First-principles data

| Crystal | System | Theory | Remark | Core-level C 1s binding-energy shift (relative to C bonded to 2 O and C in gaseous EtCOOH) [eV] |
|---|---|---|---|---|
| amorphous SiO₂ with surface densities of 2.1 OSi(CH3)3 and 2.1 OH per nm² | C atom (in C3H6O2; bonded to 2 O and C, and to C of the surface) of reacted EtCOOH (turned into C4H9O2 (with CH3 from the slab, on Si)), surface concentration Γ = 0.69 nm⁻² | PBEsol ΔSCF on r²SCAN+rVV10 geometries | not checked against measurements; one small patch, and a learned potential made the glass; the surface is metastable, as it has a lower form; other products may be lower | -2.28 |